First-principles data

Crystal; Symmetry; System; Method; Remark; Result
BaS4O13; C2/c; hole transport; HSE06 with spin–orbit coupling; The holes are so heavy that they may hop rather than move in bands, which the calculation assumes; "peak τ-scaled power factor σS²/τ at 300 K 5.1 ×10¹⁰ W/(m K² s); peak τ-scaled power factor σS²/τ at 600 K 4.7 ×10¹⁰ W/(m K² s); peak τ-scaled power factor σS²/τ at 900 K 3.9 ×10¹⁰ W/(m K² s)"
β-BaB4O7; -; electron carriers; r2SCAN with spin–orbit coupling; -; peak τ-scaled power factor σS²/τ at 900 K 27 ×10¹⁰ W/(m K² s)
W2MoSe4S2; P3m1; electrons; HSE06 with spin–orbit coupling; -; "peak τ-scaled power factor σS²/τ at 300 K 5.5 ×10¹⁰ W/(m K² s); peak τ-scaled power factor σS²/τ at 600 K 12 ×10¹⁰ W/(m K² s); peak τ-scaled power factor σS²/τ at 900 K 22 ×10¹⁰ W/(m K² s)"
half-Heusler TiPtGe; F-43m; electrons; HSE06 with spin–orbit coupling; -; "peak τ-scaled power factor σS²/τ at 300 K 27 ×10¹⁰ W/(m K² s); peak τ-scaled power factor σS²/τ at 600 K 66 ×10¹⁰ W/(m K² s); peak τ-scaled power factor σS²/τ at 900 K 90 ×10¹⁰ W/(m K² s)"
ordered MoSe0.5S1.5; P3m1; hole transport; HSE06 with spin–orbit coupling; -; "peak τ-scaled power factor σS²/τ at 300 K 3.5 ×10¹⁰ W/(m K² s); peak τ-scaled power factor σS²/τ at 600 K 10 ×10¹⁰ W/(m K² s); peak τ-scaled power factor σS²/τ at 900 K 22 ×10¹⁰ W/(m K² s)"
Ba3LaScS6; R-3c; hole transport; r2SCAN with spin–orbit coupling; -; "peak τ-scaled power factor σS²/τ at 300 K 11 ×10¹⁰ W/(m K² s); peak τ-scaled power factor σS²/τ at 600 K 21 ×10¹⁰ W/(m K² s); peak τ-scaled power factor σS²/τ at 900 K 25 ×10¹⁰ W/(m K² s)"
hexagonal SrNiO3; -; hole transport; HSE06 with spin–orbit coupling; -; "peak τ-scaled power factor σS²/τ at 300 K 22 ×10¹⁰ W/(m K² s); peak τ-scaled power factor σS²/τ at 600 K 46 ×10¹⁰ W/(m K² s); peak τ-scaled power factor σS²/τ at 900 K 56 ×10¹⁰ W/(m K² s)"
α-PbO2; -; hole transport; HSE06 with spin–orbit coupling; -; "peak τ-scaled power factor σS²/τ at 300 K 16 ×10¹⁰ W/(m K² s); peak τ-scaled power factor σS²/τ at 600 K 37 ×10¹⁰ W/(m K² s); peak τ-scaled power factor σS²/τ at 900 K 39 ×10¹⁰ W/(m K² s)"
ZnS; P3m1; electron carriers; HSE06 with spin–orbit coupling; -; "peak τ-scaled power factor σS²/τ at 300 K 1.5 ×10¹⁰ W/(m K² s); peak τ-scaled power factor σS²/τ at 600 K 4.5 ×10¹⁰ W/(m K² s); peak τ-scaled power factor σS²/τ at 900 K 8.0 ×10¹⁰ W/(m K² s)"
Li2B6O9F2; Cc; hole transport; r2SCAN with spin–orbit coupling; The holes are so heavy that they may hop rather than move in bands, which the calculation assumes; "peak τ-scaled power factor σS²/τ at 300 K 6.8 ×10¹⁰ W/(m K² s); peak τ-scaled power factor σS²/τ at 600 K 6.8 ×10¹⁰ W/(m K² s); peak τ-scaled power factor σS²/τ at 900 K 6.2 ×10¹⁰ W/(m K² s)"
Ba3SrY2Sb2O12; R3; electron carriers; HSE06 with spin–orbit coupling; -; (PF/τ)_max (600 K, abs(S) ≥ 100 μV/K) 15 ×10¹⁰ W/(m K² s)
Ag2O3; Fdd2; hole transport; HSE06 with spin–orbit coupling; -; "peak τ-scaled power factor σS²/τ at 300 K 10 ×10¹⁰ W/(m K² s); peak τ-scaled power factor σS²/τ at 600 K 21 ×10¹⁰ W/(m K² s); peak τ-scaled power factor σS²/τ at 900 K 23 ×10¹⁰ W/(m K² s)"